{"compound": "cubic Co3Fe", "space_group": "Pm-3m", "method": "EAM (force field)", "Hill-averaged shear modulus GH [GPa]": 50.41, "polycrystalline Young's modulus (Hill) [GPa]": 136.9, "c11 [GPa]": 184.7, "c12 [GPa]": 149.0, "c44 [GPa]": 97.75}
{"compound": "orthorhombic Mo3S8Ta", "space_group": "Imm2", "system": "+1% uniaxial strain along [010], other dimensions held", "method": "r²SCAN+rVV10", "DOS within ~0.4 eV of EF [states/eV per atom]": 0.217}
{"compound": "tetragonal LaLuMgO4", "space_group": "I4mm", "method": "LDA (VWN)", "calculated VBM–CBM gap [eV]": 2.8}
{"compound": "monoclinic ordered W0.5Mo0.5O3", "space_group": "P21/m", "system": "P21/m order with 33% unlike pairs", "method": "rev-vdW-DF2", "ΔEf [eV per atom]": -2.1}
{"compound": "NiAg2Zn", "space_group": "P4/mmm", "method": "MACE-MPA-0 (machine-learned potential)", "c44 [GPa]": 58.31, "Poisson's ratio (Hill)": 0.328, "longitudinal acoustic velocity (polycrystalline average) [km/s]": 4.121, "polycrystalline shear wave velocity [km/s]": 2.083, "ΘD (elastic) [K]": 280.8}
{"compound": "Sn2Ge3SiN8", "space_group": "C2/m", "method": "GGA-PBEsol", "CBM effective mass [m0]": 0.20}
{"compound": "cubic MgO6Pb2Te", "method": "r²SCAN", "lowest zone-center optical phonon frequency (negative if imaginary) [cm^-1]": -97.64}
{"compound": "AlB5N6", "space_group": "P-62m", "system": "+4.5% biaxial strain in the (0001) plane, other dimensions held", "method": "PBE+D3(BJ)", "calculated VBM–CBM gap [eV]": 2.9}
{"compound": "tetragonal AsLaSnZn2", "space_group": "P4/nmm", "method": "GGA-PBEsol", "calculated VBM–CBM gap [eV]": 0.0}
{"compound": "monoclinic HfN4Nb2Ta", "space_group": "P2/m", "system": "at 10 GPa", "method": "r²SCAN", "maximum first-shell bond length around hafnium [angstrom]": 2.179, "relative change in volume ΔV/V0 [%]": -2.947}
{"compound": "hexagonal STeW", "space_group": "P-6m2", "system": "+2.4% uniaxial strain along [11-20]", "method": "optB88-vdW", "remark": "doubtful: it includes the strain energy of another functional's geometry", "E_strain [meV atom⁻¹]": -6.563}
{"compound": "cubic perovskite BaMoO3", "space_group": "Pm-3m", "method": "GGA-PBE", "bulk modulus K [GPa]": 177}